DFT (PBEsol) gives tetragonal intermetallic BaCa2Ag (space group #123) a density of states within about 0.2 eV of the Fermi level of 1.095 states/eV per atom, a mean Fermi velocity of 2.824 10⁵ m/s, a shear modulus (Hill average) of 11.03 GPa, a Young's modulus (Hill average) of 27.86 GPa, an elastic constant C11 of 43.60 GPa and an elastic constant C12 of 5.79 GPa.
PET-MAD-S 1.6+D3(BJ) (machine-learned potential) gives triclinic VNIF3 (space group #2) a bulk modulus of 20 GPa.
DFT (r2SCAN) predicts that orthorhombic vanadium silicide (V5Si) (space group #65) has a volume of 13.0 Å³ per atom.
DFT (r2SCAN) gives monoclinic CuGe2As3 (space group #9) a volume of 22.0 Å³ per atom.